First-principles data

DFT (PBEsol) run on AlCaGePd in R3m finished: electrical resistivity at 300 K = 38.1 μΩ·cm
DFT (PBEsol) run on Ca2Al4SeS7 in Pm (remark: doubtful) finished: electron effective mass = 0.53 m₀
DFT (PBEsol) run on WNbSi4 in P4/nmm finished: electrical resistivity at 300 K = 16.8 μΩ·cm
PET-OMat-S (machine-learned potential) run on CrMn₂Ni in P4/mmm finished: formation energy from the elements = 0.00 eV atom⁻¹